Simulation summary

An In atom (bonded to 5 O; to 4 O without the defect; 3.30 Å from the defect) at an O vacancy (charge +2; the missing O was bonded to 1 In, 1 Ga and 1 Zn; nearest metals Zn at 2.3 Å, In at 3.3 Å, Ga at 3.3 Å and In at 3.6 Å) in low-density amorphous InGaZnO₄ (4.75 g/cm³) was studied in LAK on r2SCAN geometries (remark: such values missed their lab check, which had only other elements; a learned potential made the glass), where its nuclear quadrupole interaction constant C_Q(¹¹⁵In) equals -294 MHz.